Relaxed structures from a DFT study of the gas-phase ligand exchange GaH(C2H5)2 + BH3 → GaH2(C2H5) + BH2CH2CH3

They can include metastable forms and fragments. Learned potentials proposed many of the starting structures.

The products' complex (1 B, 4 C, 1 Ga and 14 H atoms, singlet), relaxed in ωB97X-D3(BJ):
20
pbc="F F F"
Ga 0.673 0.459 0.916
C -2.06 -1.179 -0.272
H -2.011 -2.197 -0.699
H -2.864 -0.673 -0.837
C -2.443 -1.259 1.208
H -1.678 -1.796 1.793
H -3.401 -1.781 1.363
H -2.539 -0.255 1.654
C 2.287 1.297 0.19
H 2.299 2.343 0.546
H 3.151 0.817 0.681
C 2.427 1.24 -1.334
H 1.584 1.739 -1.838
H 3.354 1.728 -1.676
H 2.443 0.202 -1.701
H 0.205 0.331 2.395
B -0.682 -0.436 -0.592
H -0.303 -0.326 -1.728
H 0.288 -1.035 0.047
H -0.729 0.781 -0.117

The reactants' complex (1 B, 4 C, 1 Ga and 14 H atoms, singlet), relaxed in ωB97X-D3(BJ):
20
pbc="F F F"
Ga -0.037 0.071 0.307
C 0.73 -1.243 1.542
H -0.079 -1.571 2.219
H 1.447 -0.708 2.19
C 1.399 -2.449 0.874
H 1.811 -3.152 1.617
H 2.227 -2.14 0.217
H 0.69 -3.009 0.245
C -0.986 1.754 0.64
H -1.856 1.52 1.279
H -0.331 2.384 1.266
C -1.426 2.511 -0.617
H -2.103 1.905 -1.24
H -1.953 3.447 -0.368
H -0.565 2.774 -1.253
H 1.036 0.253 -1.131
B 0.213 -0.432 -1.839
H -0.217 0.3 -2.687
H 0.779 -1.439 -2.161
H -0.779 -0.777 -1.101

An intermediate (1 B, 4 C, 1 Ga and 14 H atoms, singlet), relaxed in ωB97X-D3(BJ):
20
pbc="F F F"
Ga -0.009 0.057 1.63
C 1.212 1.501 1.112
H 1.02 2.371 1.761
H 2.235 1.161 1.347
C 1.118 1.897 -0.366
H 1.841 2.689 -0.622
H 0.116 2.279 -0.625
H 1.322 1.039 -1.025
C -1.179 -0.824 -0.137
H -2.045 -1.303 0.342
H -1.329 0.27 0.074
C -1.293 -0.909 -1.667
H -0.475 -0.358 -2.154
H -2.25 -0.5 -2.028
H -1.221 -1.957 -1.992
H -1.067 -0.028 2.773
B 0.226 -1.662 0.252
H 0.637 -1.548 1.489
H 1.168 -1.338 -0.432
H -0.029 -2.838 0.267
